Calculations on Dy2O3 (space group R-3c) with DFT (r2SCAN) yield a formation energy per atom of -3.86 eV/atom. Measurements on Dy2O3 (Ia-3) find a formation enthalpy of -446 kcal/mol (298 K).

With optB86b-vdW, we obtain for BiLiO2 (space group #9) a calculated density of 7.02 g/cm³.

With DD-r²SCANH, we obtain for MgAl2O4 (space group I-4) an offset of the lowest direct gap above the band gap computed with DD-r²SCANH of 0.31 eV.

With r²SCAN+rVV10, we obtain for AlAsIn2P2 (space group #5) a computed min. direct gap of 1.31 eV.

With r²SCAN+rVV10, we obtain for Hf2NPS (space group #166) a magnetization M of 0.00 Bohr magnetons per atom.

Calculations on HfMoRu (space group #10) with DFT (r2SCAN) yield a magnetization M of 0.00 Bohr magnetons per atom.

Calculations on CsNaO8Rb2Ru2 (space group #164) with DFT (r2SCAN) yield a cell volume per atom of 18.6 A^3/atom.

Calculations on Fe3O8V2 (space group #64) with r²SCAN+U yield a calculated density of 4.45 g/cm³ and an energy above the convex hull of competing phases of 17 meV atom⁻¹.

With DFT (r2SCAN), we obtain for a stannite-type Cu2S4SiZn(001) slab (remark: may be polar) a specific surface energy of 1.50 J/m².

With r²SCAN+rVV10, we obtain for Ga2O7Ru (space group #12) a formation energy per atom of -1.21 eV/atom.

With r²SCAN+rVV10, we obtain for a BaMgSb2(401) slab (space group #62) a specific surface energy of 0.60 J/m².

With DFT (r2SCAN), we obtain for a CaN14Si10(0001) slab (space group #156) (remark: may be polar) a specific surface energy of 1.67 J/m².

Calculations on Co18Ni8Sn (space group Im-3m) (double counting: fixed, bands: pbesol, kelvin: 600) with PBEsol+DMFT at 600 K with a fixed double counting, paramagnetic yield a paramagnetic DMFT band gap of 0.0 eV, an effective mass enhancement from dynamical mean-field theory of 3.81, a DMFT electronic specific heat coefficient per formula unit of 1217.6 mJ/(mol K²), a DMFT long-time local moment along one axis in the paramagnetic state, maximum over sites of 1.30 μB and a maximum DMFT instantaneous local moment √⟨m_z²⟩ of 1.76 μB.

Calculations on HfO5Ti3 (space group #2) with r²SCAN+U yield a calculated density of 6.40 g/cm³ and an energy above the convex hull of competing phases of 147 meV atom⁻¹.

Calculations on CrLi2MnO5Sc (space group #9) with DFT (r2SCAN) yield a compression modulus of 123 GPa.

Calculations on Cr7Ge (space group #12) with DFT (r2SCAN) yield a calculated density of 6.75 g/cm³, an energy above the convex hull of competing phases of 24 meV atom⁻¹, a cohesive energy of 3.52 eV/atom and a Fermi-level density of states of 0.43 per eV per atom.

Calculations on Ba2Ca2OSb2 (space group #139) with DFT (r2SCAN) yield a computed energy band gap of 0.76 eV.

Calculations on Ga2Sn2Ti (space group #129) with DFT (r2SCAN) yield a cell volume per atom of 20.6 A^3/atom.

With DFT (r2SCAN), we obtain for W3Ru3Cd (space group P-3m1) a magnetization M of 0.00 Bohr magnetons per atom.

Calculations on B3CaLaN6Th (space group #2) with hybrid DFT (HSE06) yield a computed energy band gap of 2.99 eV.

Calculations on O4Pb5 (space group #12) with r²SCAN+rVV10 yield a cell volume per atom of 21.1 A^3/atom.

With r²SCAN+rVV10, we obtain for Ag4Te4W (space group #215) a cell volume per atom of 28.9 A^3/atom.

Calculations on AlBe2MgP3 (space group #173) with DFT (r2SCAN) yield a cell volume per atom of 16.2 A^3/atom.

With DFT (r2SCAN), we obtain for Cu2O3 (space group #65) a magnetization M of 0.28 Bohr magnetons per atom.

Calculations on BIr2Sc2 (space group #127) with DFT (r2SCAN) yield a cell volume per atom of 14.9 A^3/atom.

Calculations on InN2Ta2 (space group #147) with DFT (r2SCAN) yield a calculated density of 11.80 g/cm³, an energy above the convex hull of competing phases of 129 meV atom⁻¹, a cohesive energy of 6.54 eV/atom and a Fermi-level density of states of 0.27 per eV per atom.

With DFT (r2SCAN), we obtain for Fe3Na2Si3 (space group #11) a cell volume per atom of 16.1 A^3/atom.

Calculations on As3ScSe6 (space group #10) with r²SCAN+rVV10 yield a cell volume per atom of 24.4 A^3/atom.

Calculations on MnO4U (space group #74) with r²SCAN+U yield a shear modulus μ of 53 GPa and a Young's modulus of 134 GPa.

With r²SCAN+U, we obtain for RbCr4O8 (space group I4/m) a formation energy per atom of -2.18 eV/atom.

With DFT (r2SCAN), we obtain for AlOs3Tc4 (space group #123) a calculated density of 14.53 g/cm³, an energy above the convex hull of competing phases of 161 meV atom⁻¹, a cohesive energy of 6.69 eV/atom and a Fermi-level density of states of 0.92 per eV per atom.

Calculations on Cu3In2Sb4 (space group #111) with r²SCAN+rVV10 yield a computed energy band gap of 0.00 eV.